Calculated properties

Compound, System, Functional, Remark, Result
the aqueous cleavage of the Ti-N bond of TiF3-NHTi(OH)3 (a cluster model of the oxidised surface of a nitride of Ti) by F⁻, "3 further explicit waters, etchant at 1 mol/L, a path on which the metal first binds the new group", ωB97M-V/SMD//B3LYP-D4, "this method missed its lab check; includes the metal's uptake of water; the metal may hold too few waters; forms with a further bridge, which can be much lower, were left out", free energy of the pre-reaction complex with respect to the isolated reactants at 25 °C -76.4 kJ mol⁻¹; free energy of the Ti–F bond-forming transition state TS1 relative to the isolated reactants at 25 °C -42.0 kJ mol⁻¹; Gibbs free energy change from the separated reactants to the bond-intact intermediate bearing a new non-water ligand on the metal center at 25 °C -102.8 kJ mol⁻¹; ΔG of the product complex vs. separated reactants (25 °C) -163.2 kJ mol⁻¹
"aqueous oxidation of the Ge-Si bond of Ge(OH)2-Si on an edge of a ten-atom cage cut from silicon and capped with H, as on a (100) face, with Si elsewhere (a cluster model of SiGe) by HO2⁻", "3 extra explicit H2O, [etchant] = 1 M, multistep oxidation pathway", ωB97M-V/C-PCM//B3LYP-D4, this method missed its lab check, "free energy of the pre-reaction complex with respect to the isolated reactants at 25 °C -4.4 kJ mol⁻¹; free energy of the Si–O bond-forming transition state TS1 relative to the isolated reactants at 25 °C 19.1 kJ mol⁻¹; free energy of the intermediate before bond cleavage with respect to the isolated reactants at 25 °C -21.5 kJ mol⁻¹; Gibbs energy of the second transition state relative to the separated reactants (Ge-O forms, Ge-Si breaks and O-O breaks, 25 °C) 2.3 kJ/mol; ΔG of the product complex vs. separated reactants (25 °C) -435.2 kJ mol⁻¹"
"Si(OH)F₂-NHSiH₃ + 2 HF reaction in water (Si–N cleavage, silicon nitride cluster model)", "3 extra explicit H2O, [preassociated etchant] = 1 M, associative mechanism", DLPNO-CCSD(T)/CBS//B3LYP-D4 plus ωB97M-V/SMD solvation, this method missed its lab check, "free energy of the pre-reaction complex with respect to the isolated reactants at 25 °C 32.2 kJ mol⁻¹; activation free energy ΔG‡ from the isolated reactants to TS1 at 25 °C (H transfer with formation of the Si-F bond) 50.3 kJ mol⁻¹; ΔG of the first intermediate (adduct) vs. separated reactants at 25 °C 19.6 kJ mol⁻¹; G_rel of the 2nd TS (H transfer, 25 °C, reference: reactants at infinite separation) 22.6 kJ mol⁻¹; ΔG(separated reactants → adduct Int2) at 25 °C -12.7 kJ mol⁻¹; ΔG of the product complex vs. separated reactants (25 °C) -68.8 kJ mol⁻¹"
the aqueous cleavage of the Si-Si bond of SiF3-Si(GeH3)3 (a cluster model of SiGe) by water, "3 further explicit waters, in pure water, associative path", ωB97M-V/SMD//B3LYP-D4, this method missed its lab check, "free energy of the pre-reaction complex with respect to the isolated reactants at 25 °C 24.8 kJ mol⁻¹; activation free energy ΔG‡ from the isolated reactants to TS1 at 25 °C (H transfer with formation of the Si-O bond) 53.3 kJ mol⁻¹; ΔG of the first intermediate (adduct) vs. separated reactants at 25 °C 18.5 kJ mol⁻¹; Gibbs free energy of TS2 (Si–Si bond cleavage) relative to the separated reactants at 25 °C 78.0 kJ mol⁻¹; ΔG(separated reactants → Int2) at 25 °C, with the bond cleaved and a new substituent on the central atom 72.8 kJ mol⁻¹; ΔG of the product complex vs. separated reactants (25 °C) -78.8 kJ mol⁻¹"
"Si-N bond breaking by H2O (aqueous, Si3N4 cluster model Si(NH₂)₃-NH₂)", "microsolvated with 1 extra H2O, in neat H2O, associative (via adduct)", PBE0-D3(BJ)/SMD//B3LYP-D4, this method missed its lab check, free energy of the pre-reaction complex with respect to the isolated reactants at 25 °C 5.7 kJ mol⁻¹; G(TS1) − ΣG(isolated reactants) at 25 °C (Si–O bond formation and 2 H transfers) 83.7 kJ mol⁻¹; free energy of the adduct intermediate relative to the isolated reactants at 25 °C 0.1 kJ mol⁻¹; ΔG of the product complex vs. separated reactants (25 °C) -44.3 kJ mol⁻¹
H₃PO₄-induced Ta–N bond rupture in the oxidized tantalum nitride surface model TaO(OH)₂-NHTaO(OH)₂ under aqueous conditions, "1 M etchant, 3 more waters treated explicitly, bond from the metal to the incoming group forms first", LC-ωPBE-D3(BJ)/SMD//B3LYP-D4, "this method missed its lab check; includes the metal's uptake of water; the metal may hold too few waters; forms with a further bridge, which can be much lower, were left out", "free energy of the pre-reaction complex with respect to the isolated reactants at 25 °C -116.3 kJ mol⁻¹; free energy of the Ta–O bond-forming transition state TS1 relative to the isolated reactants at 25 °C -112.9 kJ mol⁻¹; relative Gibbs energy of intermediate 1 (bond intact, new group other than H2O on the metal center, 25 °C, separated reactants = 0) -161.9 kJ mol⁻¹; free energy of the second transition state (formation of the Ta–O bond) relative to the isolated reactants at 25 °C -134.6 kJ mol⁻¹; Gibbs free energy of the second intermediate (bond intact, new non-water ligand on the metal) relative to the separated reactants at 25 °C -166.2 kJ mol⁻¹"
Ga–N bond cleavage in GaCl₂(H₂O)-NHGa(OH)₂(H₂O) (a cluster model of GaN) by HF in aqueous solution, "1 M etchant, 3 more waters treated explicitly, bond from the metal to the incoming group forms first", ωB97M-V/C-PCM//B3LYP-D4, "this method missed its lab check; includes the metal's uptake of water; the metal may hold too few waters; forms with a further bridge, which can be much lower, were left out", free energy of the pre-reaction complex with respect to the isolated reactants at 25 °C -4.0 kJ mol⁻¹; free energy of the Ga–F bond-forming transition state TS1 relative to the isolated reactants at 25 °C 18.7 kJ mol⁻¹; Gibbs free energy change from the separated reactants to the bond-intact intermediate bearing a new non-water ligand on the metal center at 25 °C -17.8 kJ mol⁻¹; G(TS2) − G(separated reactants) for the Ga–N bond-breaking step at 25 °C 24.9 kJ mol⁻¹; ΔG of the product complex vs. separated reactants (25 °C) -42.6 kJ mol⁻¹
"oxidation of the Si-Si bond of cluster-model SiGe, SiF₃-Si(SiH₃)(GeH₃)₂, by the HO₂⁻ ion in water", "3 extra explicit H2O, [etchant] = 1 M, multistep oxidation pathway", PBE0-D3(BJ)/SMD//B3LYP-D4, this method missed its lab check, "free energy of the pre-reaction complex with respect to the isolated reactants at 25 °C 23.9 kJ mol⁻¹; free energy of the adduct intermediate relative to the isolated reactants at 25 °C -51.3 kJ mol⁻¹; free energy of the second transition state (Si–O bond forming, Si–Si and O–O bonds breaking, hydrogen transfer) with respect to the isolated reactants at 25 °C -28.0 kJ mol⁻¹; ΔG of the product complex vs. separated reactants (25 °C) -545.1 kJ mol⁻¹"